## SrPtGa3 (Cmcm), (100) surface, 6.3 Å film
r²SCAN+SOC results
remark: doubtful: it includes the strain energy of another functional's geometry
E_surf: 1.15 J/m^2

## aragonite CaCO3 (Pnma), (001) surface, 7.9 Å film
MS-PBEl results
remark: doubtful: it includes the strain energy of another functional's geometry
E_surf: 0.57 J/m^2
measured: CaCO3 (R-3c): surface energy = 0.23 J/m² (single crystal, 298 K)

## (11-20)-oriented LuCuO2 surface (R-3m), 5.1 Å thick film
r²SCAN+rVV10 results
E_surf: 1.47 J/m^2

## ZrNiSi2 (Cmcm), (100) surface, 9.2 Å film
MACE-MPA-0 (machine-learned potential) results
E_surf: 1.66 J/m^2

## WRu2Ga (P4/mmm), (110) surface, 4.2 Å film
TM results
remark: doubtful: it includes the strain energy of another functional's geometry
E_surf: 2.74 J/m^2

## wurtzite LiBr (P63mc), (10-10) surface, 10.7 Å film
PET-OMAD-S (machine-learned potential) results
E_surf: 0.18 J/m^2

## PuSi (Pnma), (001) surface, 8.4 Å film
GAM results
remark: doubtful: it includes the strain energy of another functional's geometry
E_surf: 1.13 J/m^2

## (100)-oriented MgHf2In3 surface (Cmmm), 4.2 Å thick film
BEEF-vdW results
remark: doubtful: it includes the strain energy of another functional's geometry
E_surf: 1.37 J/m^2

## (10-10)-oriented Y3NiZn2Al3 surface (P-62m), 18.0 Å thick film
HISS results
remark: doubtful: it includes the strain energy of another functional's geometry
E_surf: 1.38 J/m^2

## (010)-oriented La3Au2Si4 surface (C2/m), 6.4 Å thick film
PET-MAD-S 1.6 (machine-learned potential) results
E_surf: 1.18 J/m^2

## (111)-oriented Rb2ZrBr6 surface (Fm-3m), 18.4 Å thick film
HSE06 results
E_surf: 0.04 J/m^2

## (11-20)-oriented InAl3P2As2 surface (R3m), 10.0 Å thick film
MACE-MPA-0+D3(BJ) (machine-learned potential) results
E_surf: 0.87 J/m^2